Simulation summary

compound & method & remark & result \\
\hline
PtS(112) deposited on CaGa$_{2}$As$_{2}$(10-14) & r2SCAN+rVV10 with HSE06 band edges & - & valence-band offset (PtS minus CaGa$_{2}$As$_{2}$) -1.32 eV; conduction-band offset (PtS minus CaGa$_{2}$As$_{2}$) -0.154 eV \\
MnO(100) deposited on SnO$_{2}$(100), coincidence cell 2 & r2SCAN+rVV10 with HSE06 band edges & - & valence-band offset (MnO minus SnO$_{2}$) 1.46 eV; conduction-band offset (MnO minus SnO$_{2}$) 1.62 eV \\
Pnma YScO3(100) on Ia-3 La2O3(110), fit 2 & r2SCAN+rVV10 with HSE06 band edges & - & valence-band offset (YScO$_{3}$ minus La$_{2}$O$_{3}$) -0.339 eV; conduction-band offset (YScO$_{3}$ minus La$_{2}$O$_{3}$) 1.05 eV \\
Fm-3m Mg2Ge(111) on F-43m GaAs(111)B, fit 2 & r2SCAN+rVV10 with HSE06 band edges & - & valence-band offset (Mg$_{2}$Ge minus GaAs) -0.468 eV; conduction-band offset (Mg$_{2}$Ge minus GaAs) -1.35 eV \\
NdBO$_{3}$(011) deposited on MgB$_{9}$N(0001) & r2SCAN+rVV10 with HSE06 band edges & 4f levels left out & valence-band offset (NdBO$_{3}$ minus MgB$_{9}$N) -1.87 eV; conduction-band offset (NdBO$_{3}$ minus MgB$_{9}$N) 2.20 eV \\
Ba$_{2}$OTe(001) deposited on Si(100), coincidence cell 3 & r2SCAN+rVV10 with HSE06 band edges & - & valence-band offset (Ba$_{2}$OTe minus Si) -0.860 eV; conduction-band offset (Ba$_{2}$OTe minus Si) 0.440 eV \\
Ca$_{4}$Bi$_{2}$O(001) deposited on Ca$_{3}$SnO(100) & r2SCAN+rVV10 with HSE06 band edges & - & valence-band offset (Ca$_{4}$Bi$_{2}$O minus Ca$_{3}$SnO) -1.66 eV; conduction-band offset (Ca$_{4}$Bi$_{2}$O minus Ca$_{3}$SnO) -0.979 eV \\
CdAs$_{2}$(100) deposited on SiC$_{2}$N$_{4}$(111) & r2SCAN+rVV10 with HSE06 band edges & - & valence-band offset (CdAs$_{2}$ minus SiC$_{2}$N$_{4}$) 2.46 eV; conduction-band offset (CdAs$_{2}$ minus SiC$_{2}$N$_{4}$) -2.20 eV \\
SrHCl(001) deposited on Li$_{3}$P(10-11) & r2SCAN+rVV10 with HSE06 band edges & - & valence-band offset (SrHCl minus Li$_{3}$P) -2.96 eV; conduction-band offset (SrHCl minus Li$_{3}$P) 0.801 eV \\
R-3m ScAlCO(01-12) on P63mc GaN(10-10) & r2SCAN+rVV10 with HSE06 band edges & - & valence-band offset (ScAlCO minus GaN) 2.37 eV; conduction-band offset (ScAlCO minus GaN) 0.338 eV \\
Cmc21 Ge2ON2(010) on C2/c ZnSiO3(100) & r2SCAN+rVV10 with HSE06 band edges & - & valence-band offset (Ge$_{2}$ON$_{2}$ minus ZnSiO$_{3}$) 0.0706 eV; conduction-band offset (Ge$_{2}$ON$_{2}$ minus ZnSiO$_{3}$) -1.02 eV \\
SnSe(010) (Cmcm) deposited on SnO$_{2}$(110), coincidence cell 3 & r2SCAN+rVV10 with HSE06 band edges & - & valence-band offset (SnSe minus SnO$_{2}$) 3.28 eV; conduction-band offset (SnSe minus SnO$_{2}$) 0.921 eV \\